Compound; Space group; Case; Functional; Remark; Result; experiment
cubic Cu4InSc; F-43m; H interstitial defect; DFT (r2SCAN); -; "E_b of one added H atom -0.74 eV; partial atomic volume of a single added H atom 4.6 Å3; change in total magnetic moment of the cell on adding one H atom 0.00 μB"; -
trigonal ordered Mg0.2Cd0.8S; P3m1; -; DFT (r2SCAN); -; cell volume per atom 25 Å3/atom; -
triclinic Hg7In32MoSe24(101) surface; P1; -; r²SCAN+rVV10; perhaps lowered by a distortion; γ_surf 0.5 J/m^2; -
ZrSi2O6; C2/c; (110) surface; DFT (r2SCAN); -; γ_surf 1.0 J/m^2; -
monoclinic Ba2Cu2S3; C2/m; N interstitial defect; r²SCAN+rVV10, against HSE06's band edges; -; "E_C − E_D 1.21 eV; energy of the defect's acceptor level (E_VBM = 0) 0.43 eV; energy separation between the deepest defect level and the nearest band edge 0.56 eV"; -
wolframite-type MoNiO4; P2/c; -; DFT (r2SCAN); -; magnetization M 0.0 Bohr magnetons per atom; -
rhombohedral Co2Fe2Ge(01-15) surface; R-3m; -; DFT (r2SCAN); -; γ_surf 2.0 J/m^2; -
rhombohedral Li4Se8Sn3(11-23) surface; R-3m; -; DFT (r2SCAN); perhaps lowered by a distortion; γ_surf 0.4 J/m^2; -
orthorhombic N5Sc4Zr; Immm; P interstitial defect; DFT (r2SCAN); with one N atom pushed out of its site; "E_b of one added P atom -6.32 eV; partial atomic volume of a single added P atom 22.4 Å3"; -
tetragonal Ag2Sc; I4/mmm; -; r²SCAN+rVV10; -; "shear modulus G 42 GPa; Young's modulus 111 GPa"; -
CdCl2-type Cl2Ni; -; -; r²SCAN+rVV10; -; bulk modulus K 32 GPa; bulk modulus = 25.3 GPa
rhombohedral Ga3Li3Rh2; R3m; -; DFT (r2SCAN); -; magnetization M 0.0 Bohr magnetons per atom; -
C15b Laves phase Cu4MgSn; -; -; DFT (r2SCAN); -; cell volume per atom 14 Å3/atom; -
rhombohedral B16Ca7GeO48Zr8; R3; -; PBE0; -; formation energy per atom -3.0 eV per atom; -
tetragonal GeHg2P4Si; I-4; -; DFT (r2SCAN); -; cell volume per atom 22 Å3/atom; -
Y2O2(SeO3); P21/c; (100) surface; DFT (r2SCAN); -; γ_surf 0.5 J/m^2; -
orthorhombic BiGaO3; Pcca; -; an optimally tuned hybrid (PBE-based); -; "short-range HFX fraction α_SR (tuned) 22.7 %; spread of the Wannier function used for tuning 1.04 Å²"; -
monoclinic Ag2MgS3SeSn; Cm; -; r²SCAN+rVV10; -; formation energy per atom -0.6 eV per atom; -
zinc-blende GeSi; F-43m; (110) surface; DFT (r2SCAN); on (110), nearest to Si; r2SCAN energy of CH4 fragments coadsorbed on neighboring sites -0.23 eV; -
Sc7CrB16; P6/mmm; -; DFT (PBEsol); -; magnetization M 0.0 Bohr magnetons per atom; -
tetragonal AgAl3As2Te2; P-4m2; -; DFT (r2SCAN); -; formation energy per atom -0.5 eV per atom; -
orthorhombic Fe5Zn3; Cmmm; -; DFT (r2SCAN); -; "Wulff-averaged surface energy 1.236 J/m^2; largest {hkl} Wulff area fraction 51 %; Wulff shape flatness 2.11; elongation of the equilibrium crystal shape 1.01; particle sphericity from the Wulff construction 0.82; E_form (5 nm NP) 0.157 eV per atom"; -
rhombohedral Pt2Te3(0001) surface; R-3m; -; r²SCAN+D4; -; vacuum work function 4.6 eV; -
cubic C7Hf8; Fm-3m; -; DFT (r2SCAN); -; magnetization M 0.0 Bohr magnetons per atom; -